DFT results

[GGA-PBEsol] MgTaIr2 [P4/mmm]: V/N = 15.4 Å³/atom
[GGA-PBEsol] AuNd2Si2Zn [P-6m2, #187], 2 GPa: V/N = 20.6 Å³/atom
[HSE] AgCd2InO4 [I-42m, #121]: CBM effective mass = 0.16 mₑ
[r²SCAN] GaIr2Zn [Fm-3m, #225]: min. optical phonon freq. at Γ (imag. as negative) = 142.5 1/cm
[HISS] NaCaYF6 [P3]: min. optical phonon freq. at Γ (imag. as negative) = 82.83 1/cm
[LDA] AuIn2Rh [P4/mmm, #123], keeping the IrRhIn2 lattice: near-Fermi-level density of states (DOS, window half-width ≈ 0.2 eV) = 0.407 states/eV per atom, average v_F = 7.364 10⁵ m/s
[GGA-PBEsol] ordered AgGa0.5In0.5O2 [P-3m1, #164]: bulk elastic modulus = 135 GPa
[GGA-PBEsol] BrCl3PdTl2 [Amm2, #38]: reciprocal of the direction-averaged inverse hole effective mass = 0.502 mₑ, Hill-averaged shear modulus G_H = 8.22 GPa, Young's modulus (Voigt–Reuss–Hill average) = 21.23 GPa, Poisson's ratio (Hill) = 0.291, aggregate compressional wave velocity V_P = 2.255 km s⁻¹
[PET-OMAD-S (machine-learned potential)] CuPt2W [P4/mmm, #123], +1.5% isotropic strain within the (100) plane (remark: without LO-TO splitting): top zone-centre optical mode = 196 1/cm
[MACE-MPA-0 (machine-learned potential)] GaSrY [P4/nmm, #129]: V/N = 32.4 Å³/atom
[GGA-PBEsol] Cu2GaMn [Fm-3m, #225]: min. optical phonon freq. at Γ (imag. as negative) = 155.2 1/cm
[GGA-PBEsol] LuMgNO [P4/mmm]: reciprocal of the direction-averaged inverse hole effective mass = 0.234 mₑ, Hill-averaged shear modulus G_H = 130.1 GPa, Young's modulus (Voigt–Reuss–Hill average) = 309.8 GPa, C11 = 326.1 GPa, C12 = 64.69 GPa
[OFR2] OSc4 [Pm-3m, #221]: near-Fermi-level density of states (DOS, window half-width ≈ 0.2 eV) = 1.790 states/eV per atom
[GGA-PBEsol] HfMgPtZn [F-43m, #216]: bulk elastic modulus = 134 GPa
[GGA-PBEsol] BaAg2HfSe3S [P1]: low-frequency dielectric constant = 13.9
[GGA-PBEsol] Ge3Si11 [I-4m2, #119], keeping the Sn3Si11 lattice: calculated minimum vertical band gap = 0.565 eV
[HSE] AuGaTi [F-43m, #216]: calculated bandgap energy = 0.98 eV
[r²SCAN-L] ordered RbAl0.5Ga0.5Si0.5Ge0.5 [Cm, #8] (remark: doubtful: it includes the strain energy of another functional's geometry): formation energy referenced to the P-6m2 phases of Rb2Ga2SiGe and Rb2Al2SiGe = 1.617 meV per atom
[SevenNet-0+D3(BJ) (machine-learned potential)] BrCl2Cs3 [P-3m1, #164]: enthalpy of formation = -2.10 eV per atom
[GGA-PBEsol] Rb3Li2I5 [Immm] (remark: without LO-TO splitting): top zone-centre optical mode = 306 1/cm
[GGA-PBEsol] BaPb4S6Sn [C2/m, #12]: reciprocal of the direction-averaged inverse hole effective mass = 0.281 mₑ, Hill-averaged shear modulus G_H = 28.05 GPa, Young's modulus (Voigt–Reuss–Hill average) = 72.07 GPa, highest Γ-point phonon frequency of the simulation cell = 238.9 1/cm, formation energy referenced to the C2/m phases of Ba5SnS6 and Pb5SnS6 = 3.068 meV per atom, Poisson's ratio (Hill) = 0.285
[SCAN] CaGe3Mg4 [P4/mmm, #123] (remark: doubtful: it includes the strain energy of another functional's geometry): enthalpy of formation = -0.40 eV per atom
[LDA] N2VY [R-3m, #166]: near-Fermi-level density of states (DOS, window half-width ≈ 0.2 eV) = 0.516 states/eV per atom, average v_F = 2.842 10⁵ m/s, Drude plasma energy ħω_p averaged over directions = 3.412 eV, ħω_p,ab = 3.585 eV, ħω_p,c = 3.037 eV, ρ × λ (directional average) = 13.57 10⁻¹⁶ Ω m²
[Stillinger-Weber (force field)] hexagonal zinc(II) selenide: E − E_ZB = 0.00 meV per atom
[HSE] AlHgInTe4 [I-4, #82]: calculated bandgap energy = 1.52 eV
[rev-vdW-DF2] ordered In0.5Al0.25Ga0.25S0.5Se0.5 [Pm, #6]: enthalpy of formation = -0.64 eV per atom
[r²SCAN] AuNb [Pmma, #51], keeping the NbPt lattice: electron-phonon resistivity at 300 K = 14.3 μΩ cm
[SevenNet-l3i5 (machine-learned potential)] Hg6S5Se [C2/m, #12]: V/N = 22.2 Å³/atom
[r²SCAN+rVV10] TiNiSi4 [P4/mmm], +0.8% biaxial strain in the (100) plane: near-Fermi-level density of states (DOS, window half-width ≈ 0.2 eV) = 0.351 states/eV per atom, Drude plasma energy ħω_p averaged over directions = 4.017 eV, ρ × λ (directional average) = 16.17 10⁻¹⁶ Ω m², energy relative to the unstrained structure = 1.712 meV per atom, mean in-plane normal stress in the tension-positive convention = 2.416 GPa
[GGA-PBEsol] Al2CuIr2NiTi2 [P-4m2, #115] (remark: without LO-TO splitting): top zone-centre optical mode = 353 1/cm
[r²SCAN+rVV10] CdSnO3 [C2/m]: CBM effective mass = 0.21 mₑ
[LDA+SOC] rhombohedral molybdenum(IV) sulfide, -1% uniaxial deformation along [1-100]: energy relative to the unstrained structure = 1.210 meV per atom, axial stress under uniaxial loading (tensile positive) = -2.302 GPa